rev-vdW-DF2 gives Ta(NMe2)5 adsorbed on bare TiN(100) (coverage 0.86 per nm², intact) (remark: the same calculation in r2SCAN+rVV10 missed its lab check) an adsorption energy E<sub>ads</sub> (negative = exothermic) of -1.46 eV.
RPBE-D3//r²SCAN+rVV10 predicts that SiMe3(OEt) adsorbed on 4H-SiC(0001), with one OH on each top Si atom (coverage 1.02 per nm², intact) (remark: not checked against measurements; an idealized termination) has an adsorption energy E<sub>ads</sub> (negative = exothermic) of -0.52 eV.
r²SCAN+rVV10 predicts that TiCl<sub>4</sub> adsorbed on clean Ge(100)-(2×2), primitive cell, buckled dimers (coverage 0.78 per nm², intact) (remark: this method missed its lab check) has an adsorption energy E<sub>ads</sub> (negative = exothermic) of -1.15 eV.
rev-vdW-DF2 gives θ-TaN(0001) with a full layer of NH in the next N sites and adsorbed SiH<sub>2</sub>Cl<sub>2</sub> (coverage 1.12 per nm², intact) (remark: not checked against measurements; an idealized termination) an adsorption energy E<sub>ads</sub> (negative = exothermic) of -0.32 eV.
rev-vdW-DF2 gives HCHO adsorbed on Si-terminated ZrSi2(021) (axes c < a < b) (remark: this method missed its lab check) an E<sub>ads</sub> (negative if bound) of -1.90 eV and a ΔE<sub>form</sub> with CH<sub>4</sub>, H<sub>2</sub>O and H<sub>2</sub> gases as the energy reference of 0.44 eV.
HSE06-D3//r²SCAN+rVV10 predicts that AlCl3 on the Si(100)-(2×1):Cl surface, one Cl on every dimer atom (molecular adsorption, coverage 0.85 nm⁻²) (remark: not checked against measurements; counts from the monomer, though the vapour can be largely dimers) has an adsorption energy E<sub>ads</sub> (negative = exothermic) of -0.57 eV.
rev-vdW-DF2//r²SCAN+rVV10 gives tricarbonyl(1,3-cyclohexadiene)ruthenium adsorbed on bare monoclinic WO3(001) (coverage 0.92 per nm², intact) (remark: not checked against measurements) an adsorption energy E<sub>ads</sub> (negative = exothermic) of -0.71 eV.
rev-vdW-DF2//r²SCAN+rVV10 gives (2,4-dimethylpentadienyl)(ethylcyclopentadienyl)ruthenium adsorbed on dried amorphous SiO2, with strained, exposed Si and 1.4 free OH per nm² (coverage 0.69 per nm², intact) (remark: the same calculation in r2SCAN+rVV10 missed its lab check; one small patch, and a learned potential made the glass; the surface is metastable, as it has a lower form) an adsorption energy E<sub>ads</sub> (negative = exothermic) of -0.94 eV.